Task: estimate the r2SCAN result for Ni1 Sb4 Sn1 Zr10 (space group I422).
Answer: mean energy of a set of vacancies 1.86 eV

Q: What does r2SCAN give for Ge4 Ta3 Y2 (space group Pnma)?
A: The mean energy of a set of vacancies is 2.42 eV.

Task: estimate the r2SCAN result for Hf1 Si2 Zr2 (space group P4/mbm).
Answer: mean energy of a set of vacancies 2.92 eV

Task: estimate the r2SCAN result for V4Mn5Al (space group P4/m).
Answer: mean energy of a set of vacancies 2.45 eV

Task: estimate the r2SCAN result for Ir1 Mo1 (space group P4/mmm).
Answer: mean energy of a set of vacancies 3.11 eV

Q: What does r2SCAN give for Y2RuSi (space group Amm2)?
A: The mean energy of a set of vacancies is 2.00 eV.

Q: What does r2SCAN give for Ca4 Ge3 Pt1 (space group Imm2)?
A: The mean energy of a set of vacancies is 1.40 eV.

Q: What does r2SCAN give for Lu1 Ni1 (space group Cmcm)?
A: The mean energy of a set of vacancies is 1.86 eV.

Task: estimate the r2SCAN result for Nb2 Ni7 (space group C2/m).
Answer: mean energy of a set of vacancies 1.76 eV

Q: What does r2SCAN give for Ca3 Cu2 La1 Si6 Sr2 Zn4 (space group C2/m)?
A: The mean energy of a set of vacancies is 1.97 eV.

Task: estimate the r2SCAN result for Sc2WAl3 (space group R-3m).
Answer: mean energy of a set of vacancies 2.44 eV

Task: estimate the r2SCAN result for Mn2 Pd1 (space group Immm).
Answer: mean energy of a set of vacancies 1.60 eV